Simulation summary

According to B3LYP, cotunnite hafnium oxide (space group Pnma, no. 62) has a computed energy gap of 5.38 eV. When HfO2 (phase not stated) is measured, the band gap is 5.6 eV (approximate, gate dielectric).